Computed values

RPBE gives Ni cluster with 5 atoms on Pt(111) (unreacted with the surface) (remark: the same calculation in r2SCAN+rVV10 missed its lab check) an E$_{upright}$/heaped − E$_{flat}$ of 0.70 eV.